Simulation summary

According to LDA on r2SCAN+rVV10 geometries, a free-standing (010) film of 6 cation layers cut from polar orthorhombic (Pca21) Hf0.5Zr0.5O2 (polar axis c, Hf and Zr in alternate planes, 2×1 cell, bare, doped with 1 Ge for Hf per 53 Å² cell, dopants in the second cation layer) (remark: the same calculation in r2SCAN+rVV10 missed its lab check) has a segregation energy from the film's middle (negative if favorable) of -0.548 eV per Ge.